First-principles data

We ran r2SCAN ΔSCF on an O atom (neighbours In at 2.04 Å (which has 4 O), In at 2.13 Å (5 O), In at 2.16 Å (6 O)) in InGaZnO4 (amorphous, low density, 5.53 g/cm³) (defect-free, melt-quenched sample 7) (remark: not checked against measurements; a learned potential made the glass) and found that its O 1s chemical shift in binding energy, referenced to the average of all O sites in the defect-free film is -0.32 eV.
When H(i) in alpha-quartz silicon dioxide (space group P3221) (charge -1, atom: O with 2 Si at 1.58 to 1.75 Å, 3.3 Å from the defect) is calculated with HSE06 ΔSCF on r2SCAN geometries (remark: such values missed their lab check), the O 1s core-level shift relative to the perfect crystal is -2.48 eV.